[transition-state theory on HSE06-D3(BJ)//r2SCAN+rVV10] amorphous SiO2 with 4.1 OH per nm², reaction O-H* + Ru(chd)(CO)3 → O-Ru(CO)3(chd·H)* (Ru(chd)(CO)3 = tricarbonyl(1,3-cyclohexadiene)ruthenium) at a full inhibitor layer of acetic acid (bound by AcOH + OH* → C2H3O2* + H2O; 3.4 per nm²), less one molecule per cell,, 1.45 nm² cell, gas at 10 Pa (remark: not checked against measurements; an unconfirmed saddle; one patch of a glass that a learned potential made; the slab has a lower form; with estimated vibrations): log10(k/s⁻¹) from the adsorbed state at 250 °C = -1.9